First-principles data

crystal	system	method	remark	¹¹⁵In isotropic hyperfine coupling constant [MHz]	¹¹⁵In hyperfine interaction along the principal axis of weakest coupling [MHz]	principal ¹¹⁵In hyperfine coupling constant of intermediate magnitude [MHz]	largest-magnitude principal value of the ¹¹⁵In hyperfine tensor [MHz]
a-In-Ga-O (cation ratio In:Ga = 2:1)	In atom (neighbours O at 2.04, 2.10, 2.11 and 2.14 Å; nearest metal Ga at 3.38 Å; 4.35 Å from the defect) at an O vacancy (charge +1; the missing O was bonded to 2 In and 1 Ga; nearest metals In at 2.0 Å, Ga at 2.0 Å, In at 2.0 Å, In at 3.5 Å and In at 3.9 Å)	r²SCAN	not checked against measurements; a learned potential made the glass; the structure isn't a minimum in HSE06; it may ionize in a larger cell; this method's Ga and In couplings were 30 to 70% too small in two measured radicals; the isotropic part lacks core polarization; this form is never the stable one in HSE06	125	123	124	127